Q: What does DFT-r2SCAN give for a neutral Ti-on-Ta antisite (next to 5 Si, 6 Ta and 4 Ti) in Ti5Ta5Si6 (Amm2) (32-atom cell)?
A: The average displacement of first-nearest-neighbor atoms away from the defect site is 0.002 Å and the largest displacement of a host atom is 0.042 Å.

Task: estimate the DFT-r2SCAN result for a neutral vacant Sn site in RhPtPdSn (#47) (32 atoms per supercell).
Answer: average displacement of first-nearest-neighbor atoms away from the defect site -0.041 Å and largest displacement of a host atom 0.095 Å

Q: What does DFT-r2SCAN give for a neutral vacant B site in ScIrCoB2 (#119) (25 atoms per supercell)?
A: The average displacement of first-nearest-neighbor atoms away from the defect site is 0.070 Å and the largest displacement of a host atom is 0.294 Å.

Task: estimate the DFT-r2SCAN result for a neutral vacant Sb site (next to 1 Al, 2 Ga and 1 In) in InGa2AlSb4 (#38) (32 atoms per supercell).
Answer: average displacement of first-nearest-neighbor atoms away from the defect site -0.290 Å and largest displacement of a host atom 1.182 Å

Q: What does DFT-r2SCAN give for a neutral Te-on-Y antisite in La3Y2ScTe6 (#12) (36 atoms per supercell)?
A: The average displacement of first-nearest-neighbor atoms away from the defect site is 0.221 Å and the largest displacement of a host atom is 0.627 Å.

Q: What does DFT-r2SCAN give for a neutral Ga-on-Sc antisite (17-fold site) in Sc3Cu6Ga5 (#12) (28 atoms per supercell)?
A: The average displacement of first-nearest-neighbor atoms away from the defect site is 0.000 Å and the largest displacement of a host atom is 0.149 Å.

Q: What does DFT-r2SCAN give for a neutral vacant Sb site (next to 1 Al and 3 In) in In5Al2As4Sb3 (#8) (28 atoms per supercell)?
A: The average displacement of first-nearest-neighbor atoms away from the defect site is -0.270 Å and the largest displacement of a host atom is 0.583 Å.

Q: What does DFT-r2SCAN give for a neutral Ti vacancy (next to 4 Al, 6 Cu and 4 Ti) in Ti2CoCu3Al2 (Pm) (32-atom cell)?
A: The average displacement of first-nearest-neighbor atoms away from the defect site is -0.056 Å and the largest displacement of a host atom is 0.316 Å.

Q: What does DFT-r2SCAN give for a neutral Pd-on-In antisite in Ba2Pd3In (#166) (24 atoms per supercell)?
A: The average displacement of first-nearest-neighbor atoms away from the defect site is -0.001 Å and the largest displacement of a host atom is 0.140 Å.

Q: What does DFT-r2SCAN give for a neutral Al vacancy in LaMn2Al2C (P4/mmm) (24-atom cell)?
A: The average displacement of first-nearest-neighbor atoms away from the defect site is 0.000 Å and the largest displacement of a host atom is 0.134 Å.

Q: What does DFT-r2SCAN give for a neutral vacant Pd site (site 1 of 3) in Pd5Te (#65) (36 atoms per supercell)?
A: The average displacement of first-nearest-neighbor atoms away from the defect site is -0.068 Å and the largest displacement of a host atom is 0.160 Å.

Task: estimate the DFT-r2SCAN result for a neutral Al-on-Fe antisite in FeCo3Al2 (#123) (24 atoms per supercell).
Answer: average displacement of first-nearest-neighbor atoms away from the defect site 0.024 Å and largest displacement of a host atom 0.024 Å